{"formula": "cubic Mn(100) surface", "sg": "P4132, No. 213", "case": "terminated by 2 Mn, with Mn beneath", "xc": "DFT (r2SCAN)", "half the trace of the surface stress tensor (tensile positive) [N/m]": 0.3}
{"formula": "hexagonal YZn5(10-11) surface", "sg": "P6/mmm, No. 191", "case": "terminated by a half layer of Zn, with Zn and YZn2 beneath", "xc": "DFT (r2SCAN)", "half the trace of the surface stress tensor (tensile positive) [N/m]": 1.4}
{"formula": "A15 Cr3Ge(110) surface", "case": "terminated by a half layer of Ge, with Cr beneath", "xc": "DFT (r2SCAN)", "half the trace of the surface stress tensor (tensile positive) [N/m]": -0.6}
{"formula": "Ni2Pt", "sg": "C2/m", "case": "(001) surface, ending in half a plane of Ni over Pt", "xc": "DFT (r2SCAN)", "half the trace of the surface stress tensor (tensile positive) [N/m]": 1.9}
{"formula": "orthorhombic SrRuO3(001) surface", "sg": "C2221, No. 20", "case": "terminated by a half layer of SrO, with O and Ru beneath", "xc": "DFT (r2SCAN)", "half the trace of the surface stress tensor (tensile positive) [N/m]": -1.1}
{"formula": "Y4AuTe3", "sg": "Cmmm", "case": "(201) surface, ending in Y over Y2AuTe3", "xc": "r²SCAN+rVV10", "half the trace of the surface stress tensor (tensile positive) [N/m]": 1.3}
{"formula": "monoclinic LiBH4·H2O(001) surface", "sg": "P21/c, No. 14", "case": "O-terminated, with H beneath", "xc": "r²SCAN+rVV10", "half the trace of the surface stress tensor (tensile positive) [N/m]": -0.1}
{"formula": "monoclinic IrVO5(110) surface", "sg": "C2/c, No. 15", "case": "terminated by a half layer of O, with V, O, a half layer of O and O beneath", "xc": "DFT (r2SCAN)", "half the trace of the surface stress tensor (tensile positive) [N/m]": 0.1}
{"formula": "monoclinic Y4Fe3B6(110) surface", "sg": "C2/m, No. 12", "case": "terminated by a half layer of B, with Y, Y, 2 B and Fe beneath", "xc": "DFT (r2SCAN)", "half the trace of the surface stress tensor (tensile positive) [N/m]": 2.3}
{"formula": "tetragonal CaRh2Sn2(101) surface", "sg": "P4/nmm, No. 129", "case": "terminated by a half layer of Ca, with RhSn beneath", "xc": "DFT (r2SCAN)", "half the trace of the surface stress tensor (tensile positive) [N/m]": 0.1}
{"formula": "cubic Ni3Si(110) surface", "sg": "Pm-3m, No. 221", "case": "terminated by a half layer of Ni, with NiSi beneath", "xc": "DFT (r2SCAN)", "half the trace of the surface stress tensor (tensile positive) [N/m]": 1.8}
{"formula": "RhIn3", "sg": "P42/mnm", "case": "(111) surface, ending in half a plane of In over In", "xc": "DFT (r2SCAN)", "half the trace of the surface stress tensor (tensile positive) [N/m]": 1.5}
{"formula": "tetragonal CaPt2Si2(100) surface", "sg": "P4/nmm, No. 129", "case": "CaPt2Si2-terminated, with CaPt2Si2 beneath", "xc": "DFT (r2SCAN)", "half the trace of the surface stress tensor (tensile positive) [N/m]": 1.9}
{"formula": "double perovskite NaPr2IrO6(010) surface", "case": "O-terminated, with O and Pr beneath", "xc": "DFT (r2SCAN)", "remark": "4f levels left out", "half the trace of the surface stress tensor (tensile positive) [N/m]": 0.8}
{"formula": "tetragonal CaIrSi3(100) surface", "sg": "I4mm, No. 107", "case": "CaIrSi3-terminated, with CaIrSi3 beneath", "xc": "DFT (r2SCAN)", "half the trace of the surface stress tensor (tensile positive) [N/m]": 1.5}
{"formula": "hexagonal CeZnTl(10-10) surface", "sg": "P63/mmc, No. 194", "case": "ZnTl-terminated, with 2 Ce beneath", "xc": "DFT (r2SCAN)", "half the trace of the surface stress tensor (tensile positive) [N/m]": 1.7}
{"formula": "orthorhombic ScCoGe(100) surface", "sg": "Pnma, No. 62", "case": "Sc-terminated, with Co beneath", "xc": "DFT (r2SCAN)", "half the trace of the surface stress tensor (tensile positive) [N/m]": 1.5}
{"formula": "tetragonal Sr2Ti2O5(001) surface", "sg": "P4/mmm, No. 123", "case": "terminated by a half layer of Sr, with 2 O beneath", "xc": "DFT (r2SCAN)", "half the trace of the surface stress tensor (tensile positive) [N/m]": 0.3}
{"formula": "orthorhombic Y2PtS(010) surface", "sg": "Cmcm, No. 63", "case": "S-terminated, with Y beneath", "xc": "DFT (r2SCAN)", "half the trace of the surface stress tensor (tensile positive) [N/m]": 0.9}
{"formula": "monoclinic TaS5(012) surface", "sg": "P21/m, No. 11", "case": "terminated by a half layer of S, with S, Ta, S, S, S, a half layer of S and S beneath", "xc": "r²SCAN+rVV10", "half the trace of the surface stress tensor (tensile positive) [N/m]": 0.3}
{"formula": "orthorhombic PrRhSi2(110) surface", "sg": "Cmcm, No. 63", "case": "Pr-terminated, with Si beneath", "xc": "DFT (r2SCAN)", "half the trace of the surface stress tensor (tensile positive) [N/m]": 1.7}
{"formula": "Cr2P5O16", "sg": "P2/c", "case": "(100) surface, ending in half a plane of O over half a plane of O and O", "xc": "DFT (r2SCAN)", "half the trace of the surface stress tensor (tensile positive) [N/m]": -0.1}
{"formula": "inverse Heusler Fe2NiSi(110) surface", "case": "Fe2NiSi-terminated, with Fe2NiSi beneath", "xc": "DFT (r2SCAN)", "half the trace of the surface stress tensor (tensile positive) [N/m]": 3.2}
{"formula": "triclinic Nd2Mn3Sb4S12(-131) surface", "sg": "P-1, No. 2", "case": "S-terminated, with NdSb beneath", "xc": "DFT (r2SCAN)", "remark": "4f levels left out", "half the trace of the surface stress tensor (tensile positive) [N/m]": 0.4}